{"formula": "VSnGe2", "sg": "Pmm2, no. 25", "xc": "PBEsol", "density [g/cm³]": 5.840, "mean distance to the nearest neighbour [Å]": 2.560, "lattice constant a [Å]": 2.825, "lattice constant b [Å]": 4.605, "lattice constant c [Å]": 6.882, "mean distance from the V site to its 4 nearest neighbours [Å]": 2.572}
{"formula": "PbGeO2", "sg": "Pnma, no. 62", "xc": "rev-vdW-DF2", "density [g/cm³]": 7.553, "mean distance to the nearest neighbour [Å]": 2.002, "lattice constant a [Å]": 5.266, "lattice constant b [Å]": 4.523, "lattice constant c [Å]": 11.51, "mean distance from the Pb site to its 4 nearest neighbours [Å]": 2.413}
{"formula": "NiCu3Sb3As5", "sg": "Pm, no. 6", "xc": "PBE", "density [g/cm³]": 6.912, "mean distance to the nearest neighbour [Å]": 2.485, "lattice constant a [Å]": 4.995, "lattice constant b [Å]": 3.871, "lattice constant c [Å]": 12.30, "β of the conventional cell [°]": 91.44}
{"formula": "Y2GeTiO6", "sg": "R32, no. 155", "xc": "PBEsol", "density [g/cm³]": 4.697, "mean distance to the nearest neighbour [Å]": 1.984, "lattice constant a [Å]": 5.704, "lattice constant c [Å]": 14.85, "mean distance from the Ge site to its 3 nearest neighbours [Å]": 2.079}
{"formula": "WTiO5", "sg": "Pmma, no. 51", "xc": "PBE", "density [g/cm³]": 6.115, "mean distance to the nearest neighbour [Å]": 1.880, "lattice constant a [Å]": 7.379, "lattice constant b [Å]": 3.781, "lattice constant c [Å]": 6.066, "mean distance from the Ti site to its 6 nearest neighbours [Å]": 1.982}
{"formula": "CuMg2O3", "sg": "Immm, no. 71", "xc": "PBE", "density [g/cm³]": 4.579, "mean distance to the nearest neighbour [Å]": 2.121, "lattice constant a [Å]": 3.024, "lattice constant b [Å]": 4.246, "lattice constant c [Å]": 9.047, "mean distance from the Cu site to its 6 nearest neighbours [Å]": 2.151}
{"formula": "AlGaLu2O6", "sg": "C2/m, no. 12", "xc": "LDA", "density [g/cm³]": 8.576, "mean distance to the nearest neighbour [Å]": 1.954, "lattice constant a [Å]": 11.27, "lattice constant b [Å]": 3.120, "lattice constant c [Å]": 5.987, "β of the conventional cell [°]": 92.95}
{"formula": "Pb3Si2C3", "sg": "P3m1, no. 156", "xc": "rev-vdW-DF2", "density [g/cm³]": 8.314, "mean distance to the nearest neighbour [Å]": 2.054, "lattice constant a [Å]": 3.265, "lattice constant c [Å]": 15.45, "mean distance from the Pb site to its first shell of neighbours [Å]": 2.462}